Calculated properties

compound & system & theory & remark & net spin within the atom's Voronoi cell [electrons] \\
\hline
c-elemental silicon & Ge$_{Si}$-V$_{Si}$, charge +1, spin 1/2, about Cs symmetry, nucleus: Si with 4 Si at 2.35 to 2.36 Å, 3.84 Å from the atom with the most spin, mean of 2 alike & PBEsol on HSE06 geometries & sensitive to the k-mesh & 0.033 \\